At the optB88-vdW//rev-vdW-DF2 level, the reaction Mo(C6H6)2* + O* → Mo(cyclo[CCHCHCHCHCH])(C6H6)* + OH* on Mo(321) (remark: the same calculation in rev-vdW-DF2 missed its lab check; an adsorbate's ring lies on the surface, and has nearly left its metal; the barrier may be far too high, as the path may not begin at the reactant's lowest pose) shows an activation energy relative to the separately adsorbed reactants of 1.69 eV.
According to optB88-vdW//rev-vdW-DF2, the surface reaction Al(CH3)2(ads) + Ti(CH3)Cl3(ads) → Al(CH3)2Cl(ads) + Ti(CH3)Cl2(ads) on Al-terminated Al3Ti(110) (remark: the same calculation in rev-vdW-DF2 missed its lab check; further bonds break past the saddle; the top lies below the separated reactants or products) has an activation energy relative to the separately adsorbed reactants of 0.44 eV.
According to optB88-vdW//rev-vdW-DF2, the reaction Rh(acac)(cod)* + O* → Rh(CH3C(O)CHC(CH2)O)(cod)* + OH* on Rh(111) precovered with 5.1 O per nm² (1.57 nm² cell, acac: acetylacetonate, cod: 1,5-cyclooctadiene) (remark: the same calculation in rev-vdW-DF2 missed its lab check on clean surfaces' barriers) has an activation energy relative to the separately adsorbed reactants of 0.73 eV.
According to rev-vdW-DF2, the reaction Ru(Me-amd)2(CO)2* + O* → Ru(CH3NC(CH3)NCH2)(Me-amd)(CO)2* + OH* on Ru(0001) precovered with 5.0 O per nm² (1.59 nm² cell, Me-amd: N,N'-dimethylacetamidinate) (remark: this method missed its lab check on clean surfaces' barriers) has an activation energy relative to the separately adsorbed reactants of 1.40 eV.
At the rev-vdW-DF2 level, the elementary step H2O* + F* → HF* + OH* on Ir(100) (remark: this method missed its lab check; a lower minimum lies just before the saddle; the top lies below the separated reactants or products) shows an activation energy relative to the separately adsorbed reactants of -0.16 eV.
At the rev-vdW-DF2 level, the elementary step HfNBr3* + H* → HfNBr2* + HBr* on Hf/N-terminated HfN(100) (remark: this method missed its lab check; freeing the products takes more than this barrier; a much lower path may exist; the path's real top is probably higher; only an estimate, as no saddle converged; a reactant or product has no intact minimum) shows an activation energy relative to the separately adsorbed reactants of 2.67 eV.
According to optB88-vdW//rev-vdW-DF2, the reaction Zr(C2H5)CpCl2* + H* → ZrCpCl2* + C2H6* on Al-terminated D023-ZrAl3(110) (remark: the same calculation in rev-vdW-DF2 missed its lab check; a bond is so stretched that an adsorbate may be little more than its pieces; the barrier may be far too high, as the path may not begin at the reactant's lowest pose; the path may not begin at the reactant's pose) has an activation energy relative to the separately adsorbed reactants of 0.71 eV.
According to rev-vdW-DF2, the reaction RuO3(OH)* + H* → RuO3* + H2O* on Al/Ru-terminated RuAl(110) (remark: this method missed its lab check; the saddle is only one stage's, and another may be higher; DFT didn't follow the whole path) has an activation energy relative to the separately adsorbed reactants of 1.34 eV.
According to r2SCAN+rVV10//rev-vdW-DF2, the surface reaction of adsorbed MoF6 with adsorbed H, giving adsorbed MoF5 and HF, on Si-terminated tetragonal MoSi2(112) carrying 7.3 pre-adsorbed H per nm² (in-plane cell area 1.24 nm²) (remark: the same calculation in rev-vdW-DF2 missed its lab check on clean surfaces' barriers; the layer rearranges into a higher form than its reference, and a lower one may exist; a ligand has nearly left the adsorbed molecule; a lower path, on which other bonds change too, may exist) has an activation energy relative to the separately adsorbed reactants of 2.95 eV.
According to RPBE//rev-vdW-DF2, the surface reaction TiF4* + H* → TiF3* + HF* on an Si/Ti-terminated C54-TiSi2(131) slab in the a < b < c axis setting (remark: the saddle is only one stage's, and another may be higher; DFT didn't follow the whole path) has an activation energy relative to the separately adsorbed reactants of 0.98 eV.
According to rev-vdW-DF2, the elementary step CHCHCHCHC* + O* → CCHCHCHC* + OH* on Pt(111) (remark: this method missed its lab check) has an activation energy relative to the separately adsorbed reactants of 1.31 eV.
At the RPBE//rev-vdW-DF2 level, the reaction CH3CH(CH3)NCHCHNC(CH3)CH3* + O* → CH3CH(CH3)NCHCNC(CH3)CH3* + OH* on Ni(111) shows an activation energy relative to the separately adsorbed reactants of 1.01 eV.
At the r2SCAN+rVV10//rev-vdW-DF2 level, the elementary step CH3C(CH)(CH3)NH2* + O* → CH3C(C)(CH3)NH2* + OH* on W(110) (remark: the same calculation in rev-vdW-DF2 missed its lab check) shows an activation energy relative to the separately adsorbed reactants of 1.40 eV.
At the optB88-vdW//rev-vdW-DF2 level, the reaction H2O* + O* → 2 OH* on Si-terminated Mo3Si(110) precovered with 11.8 O per nm² (in-plane cell area 1.35 nm²) (remark: the same calculation in rev-vdW-DF2 missed its lab check on clean surfaces' barriers; the surface itself rearranges; an adsorbed state may be short-lived; the layer has a lower arrangement that the search missed; the layer rearranges into a higher form than its reference, and a lower one may exist; a lower minimum lies just before the saddle; the top lies below the separated reactants or products) shows an activation energy relative to the separately adsorbed reactants of -0.09 eV.
At the r2SCAN+rVV10//rev-vdW-DF2 level, the reaction NiCp2* + H* → Ni(Cp)* + CpH* on Ni/Si-terminated NiSi(010) (axes b < a < c) (remark: the same calculation in rev-vdW-DF2 missed its lab check; the path may rise further; a much lower path may exist; only an estimate, as no saddle converged) shows an activation energy relative to the separately adsorbed reactants of 1.60 eV.
According to optB88-vdW//rev-vdW-DF2, the reaction Cu(iPr-amd)* + H* → Cu* + HiPr-amd* on Al/Cu-terminated η2-CuAl(001) (axes b < c < a) (HiPr-amd: N,N'-diisopropylacetamidine, iPr-amd: N,N'-diisopropylacetamidinate) (remark: the same calculation in rev-vdW-DF2 missed its lab check) has an activation energy relative to the separately adsorbed reactants of 1.49 eV.
According to optB88-vdW//rev-vdW-DF2, the reaction Si3H8* + Cl* → SiH3SiH2SiH2* + HCl* on Si-terminated MnP-type RhSi(011) (axes b < a < c) precovered with 7.6 Cl per nm² (in-plane cell area 1.58 nm²) (remark: the same calculation in rev-vdW-DF2 missed its lab check on clean surfaces' barriers; an adsorbed state may be short-lived; the layer rearranges into a higher form than its reference, and a lower one may exist) has an activation energy relative to the separately adsorbed reactants of 1.22 eV.
According to optB88-vdW//rev-vdW-DF2, the surface reaction of adsorbed SiH4 with adsorbed Cl, giving adsorbed SiH3 and HCl, on Si-terminated tetragonal WSi2(112) carrying 8.0 pre-adsorbed Cl per nm² (in-plane cell area 1.24 nm²) (remark: the same calculation in rev-vdW-DF2 missed its lab check on clean surfaces' barriers; the surface itself rearranges; the layer rearranges into a lower form than its reference; the layer has a lower arrangement that the search missed; the barrier may be too high, as the path starts above the reactants' lowest state; the layer rearranges into a higher form than its reference, and a lower one may exist; may include a further rebuilding of the surface) has an activation energy relative to the separately adsorbed reactants of 2.26 eV.